tetragonal Hf6ZrTiN2 [P4/mmm, #123], P4/mmm ordering, 33% unlike pairs; r2SCAN; ρ 11.48 g/cc; average nearest-neighbor distance 2.415 Å
rhombohedral Ta4Mo [R-3m, #166]; r2SCAN; cell length a 4.613 Å; lattice constant c 14.22 Å; ρ 15.58 g/cc; average nearest-neighbor distance 2.779 Å
tetragonal HfFe4Al8 [I4/mmm, #139], pressure: 5 GPa; r2SCAN; bulk modulus B 157 GPa
μ-Nb7Co6; BEEF-vdW; calculated band-gap energy 0.00 eV